Computed values

Calculations on NaYTe2 [R-3m] with r²SCAN yield an optical dielectric constant calculated with r2SCAN of 6.55.
Calculations on Sr3Ga2O6 [P21] with r²SCAN yield an optical dielectric constant calculated with r2SCAN of 3.18.
Calculations on Cs2Te2 [Pbam] with r²SCAN yield an optical dielectric constant calculated with r2SCAN of 4.76.
With r²SCAN, we obtain for Ag2HgSiTeSe3 [P1] an optical dielectric constant calculated with r2SCAN of 8.73.
Calculations on BaPd2S4 [P21/m] with r²SCAN yield an optical dielectric constant calculated with r2SCAN of 9.17.
Calculations on Ag2BeSnS4 [I-4] with r²SCAN yield an optical dielectric constant calculated with r2SCAN of 6.70.
With r²SCAN, we obtain for ordered In0.75Al0.25P [P-43m] an optical dielectric constant calculated with r2SCAN of 8.86.
Calculations on LuVO4 [Cmcm] with r²SCAN yield an optical dielectric constant calculated with r2SCAN of 3.77.
With r²SCAN, we obtain for SrCaYBiO6 [P-1] an optical dielectric constant calculated with r2SCAN of 4.17.
Calculations on half-Heusler ZrPdSn with r²SCAN yield an optical dielectric constant calculated with r2SCAN of 18.17.
With r²SCAN, we obtain for MgInBr3 [Pnma] an optical dielectric constant calculated with r2SCAN of 4.53.
With r²SCAN, we obtain for ordered Cd0.5Zn0.5Te [I-42d] an optical dielectric constant calculated with r2SCAN of 7.73.